bare Cu(111), C atom (bonded to 3 H and C; 6.6 Å above the adsorbate-free surface's top heavy atom) of intact adsorbed Si(OEt)4, coverage 0.67 per nm² by r²SCAN on r²SCAN+rVV10 geometries (remark: a charge-transfer final state, so the main line may lie higher) -> net Bader charge of the core-ionized carbon atom, core-hole charge included -1.17 e, adsorbate's uptake of Bader electrons in response to core ionisation (overstates the charge transfer) 0.63
hydrogen interstitial (H_i) in the vicinity of the monolayer WS2/a-HfO2 interface, 0.4 Å into the monolayer WS2 from interface 1, bonded to 1 O at charge +1, bonded to 1 Hf at charge -1 by r²SCAN+rVV10 (remark: one site in one model; one charge is only metastable; the same calculation in HSE06 missed its lab check) -> Et − EV (+1/0, ML WS2) 3.53 eV
reaction Ni(Me-amd)2* → Ni(CH3NC(CH3)NCH2)(Me-amd)* + H* on Al/Ni-terminated NiAl(110) precovered with 12.2 Al per nm², 1.64 nm² cell, Me-amd: N,N'-dimethylacetamidinate by harmonic transition-state theory on rev-vdW-DF2 (remark: this method missed its lab check on clean surfaces' barriers; the surface itself rearranges; an adsorbed state may be short-lived; may be too fast, as any rise to the separated fragments isn't counted) -> 200 °C forward rate constant, log10(k/s⁻¹) -3.4, 300 °C forward rate constant, log10(k/s⁻¹) -0.5, 400 °C forward rate constant, log10(k/s⁻¹) 1.6
beta-N4Si3 (space group P6_3/m, No. 176), interstitial H atom complexed with a Si antisite on the N site (H_i–Si_N), on the N site with 3 Si neighbours at a mean 1.74 Å, net spin 0 μB at charge 0 and 1 μB at charge -1 by HISS (remark: one charge is never the lowest (negative U)) -> total mass-weighted distortion ΔQ (0/-1) 3.28 amu^½ Å, maximum atomic displacement between charge states 0 and -1 1.14 Å
thermal Rh ALD on Rh(211) (Rh(hfac)(CO)2/purge/N2H4/purge), doses: 10 Pa for 2 s then 100 Pa for 10 s, with 5 s purges, hfac: hexafluoroacetylacetonate by a mean-field microkinetic model on rev-vdW-DF2 (worse than guessing on published processes) (remark: this model missed its lab check; every site acts as a step edge in the model; the precursor already loosens a ligand as it lands; the model has no sink for the precursor's carbon, so any that stays limits growth; self-limited growth, with solid C favoured) -> net Rh deposition per ALD cycle at 200 °C 0.67 atoms/nm², net Rh deposition per ALD cycle at 300 °C 2.8 atoms/nm²
a free-standing (0001) film of 7 cation layers cut from wurtzite (P63mc) GaN, 2×2 cell, with 3 × (OH⁻ added on the positive face and H⁺ added on the negative face), doped with 1 In for Ga per 35 Å² cell, dopants in the outermost cation layer at the polarization's positive face by r²SCAN+rVV10 (remark: not checked against measurements; sensitive to the arrangement of H; the k-mesh can miss a band edge) -> ionisation energy EI on the P+ side 4.93 eV, IP on the negative side of the polarization 3.85 eV, electron affinity of the positive polar surface 3.01 eV, χ (P⁻ surface) 1.94 eV, calculated E_gap (counting any surface states) 1.92 eV
β-Ga2O3 (space group C2/m, No. 12), Hf atom occupying a Ga lattice site complexed with a Ca atom occupying a Ga lattice site (Hf_Ga–Ca_Ga), in its lowest form at each charge by HSEsol (remark: not checked against measurements) -> relaxation volume in charge state +1 with the Fermi level at the valence band maximum 18.0 Å³, trace of the relaxation volume tensor for q = +1, EF at the CBM 25.1 Å³
individual ruthenium atom on otherwise adsorbate-free silicon (100) with rows of buckled dimers forming a p(2×2) structure, including any reaction with the surface by rev-vdW-DF2 (remark: the same calculation in r2SCAN+rVV10 missed its lab check; an atom lies within the surface; it reacts with the surface, and a lower structure may well be missing) -> adatom binding energy Eb, free-atom reference (positive = bound) 7.70 eV